When ZnInPS(11-20) [R3m] (outermost layer ZnInPS, subsurface ZnInPS) is calculated with r2SCAN, the E_surf is 0.54 J m⁻².